Calculated properties

Cu3Ni (space group Pm-3m), (111)-oriented surface, film thickness 8.2 Å by GGA-PBE → density of states within about 0.2 eV of the Fermi energy 0.543 states/eV per atom
SnSiO4, thin film exposing the (010) face, ~9 Å thick ({100} of the parent tetragonal lattice) by GGA-PBEsol → ionization potential (IP) 7.8 eV
cubic SrF2 (space group Fm-3m), (111) surface, 16.6 Å film by PBEsol+D3(BJ) → ionization potential (IP) 7.4 eV [measured: SrF2 (Fm-3m): ionisation energy 10.96 eV (printed as work function, counted from valence band top)]
InGaAlP3 (space group Imm2), (010)-oriented surface, film thickness 6.0 Å by optB88-vdW → ionization potential (IP) 5.4 eV
orthorhombic MgSiN2 (space group Pna21), S(N) defect (site 1 of 2), site fraction 1/16 by GGA-PBEsol (remark: doubtful) → substitutional energy 4.0 eV
BiAs, thin film exposing the (100) face, approximately 11 Å thick, with Sb on the outermost As sites by GGA-PBEsol (remark: doubtful) → density of states within about 0.2 eV of the Fermi energy 0.124 states/eV per atom
Ta2Nb3CN4 (space group I4/mmm), (110)-oriented surface, film thickness 4.4 Å by GGA-PBE → calculated energy band gap 0.0 eV
L12 TaIr3 (space group Pm-3m), (111)-oriented surface, film thickness 4.5 Å by r2SCAN meta-GGA → density of states within about 0.2 eV of the Fermi energy 1.124 states/eV per atom